{"formula": "MnNi5", "sg": "P4/mmm", "xc": "MACE-MPA-0 (machine-learned potential)", "remark": "not the ground state", "polycrystalline shear modulus in the Voigt-Reuss-Hill approximation [GPa]": 87.22, "Young's modulus E in the Hill approximation [GPa]": 223.2, "C11 [GPa]": 308.3, "C12 [GPa]": 44.25, "C13 [GPa]": 138.3, "C33 [GPa]": 268.3}
{"formula": "Rb4HCl2Br", "sg": "P2/m, monoclinic", "xc": "r2SCAN", "remark": "without LO-TO splitting", "ω_max(Γ) [1/cm]": 446}
{"formula": "BeZn3S4", "sg": "I-42m, tetragonal", "xc": "GLLB-SC", "calculated lowest direct band-gap energy E_dir [eV]": 4.519}
{"formula": "Be2CuAlS4", "sg": "I-42m", "xc": "PBEsol", "remark": "without LO-TO splitting", "ω_max(Γ) [1/cm]": 569}
{"formula": "Zr3Mo", "sg": "Immm, orthorhombic", "xc": "HSE06", "minimum optical phonon frequency ω_min at the Γ point (imaginary modes negative) [1/cm]": -34.69}
{"formula": "MgHg2BeTe4", "sg": "P-4m2, tetragonal", "xc": "WC", "average volume per atom [Å3/atom]": 31}
{"formula": "Cs3RbCu2As2", "sg": "Pm", "xc": "r2SCAN", "m_h* (harmonic average over directions) [m_e]": 1.156}
{"formula": "Mn2GaSi", "sg": "P4/mmm, tetragonal", "xc": "PET-OMat-S (machine-learned potential)", "C44 [GPa]": 59.98, "Poisson's ratio (Voigt–Reuss–Hill average)": 0.355, "longitudinal sound velocity v_l (polycrystalline) [km/s]": 5.521, "v_t (polycrystal) [km/s]": 2.617, "Θ_D (elastic) [K]": 376.8}
{"formula": "CoRhF6", "sg": "R-3, rhombohedral", "xc": "r2SCAN", "ΔE_f [eV/atom]": -2.0}
{"formula": "ZrAgGa", "sg": "C2/m, monoclinic", "xc": "SevenNet-0 (machine-learned potential)", "ΔE_f [eV/atom]": -0.3}
{"formula": "ordered SrMgAuSi1.5Ge0.5", "sg": "C2, monoclinic", "xc": "HSE12+SOC", "calculated energy band gap [eV]": 0.0}
{"formula": "Hf2NbSe2Te4", "sg": "P3m1, trigonal", "case": "+1.5% uniaxial strain along [11-20]", "xc": "HSE06+D3(BJ)", "calculated energy band gap [eV]": 0.0}
{"formula": "BaCoPtP2", "sg": "I-4m2, tetragonal", "xc": "PBEsol+SOC", "net magnetization [Bohr magnetons per atom]": 0.2}
{"formula": "hexagonal YSi2", "xc": "r2SCAN", "minimum optical phonon frequency ω_min at the Γ point (imaginary modes negative) [1/cm]": 128.7}
{"formula": "ordered In0.5Ga0.5Se0.75Te0.25", "sg": "Cm, monoclinic", "xc": "SCAN+rVV10", "average volume per atom [Å3/atom]": 28}
{"formula": "Mn", "sg": "R-3m, rhombohedral", "case": "at 5 GPa", "xc": "PBEsol", "remark": "without LO-TO splitting", "ω_max(Γ) [1/cm]": 305}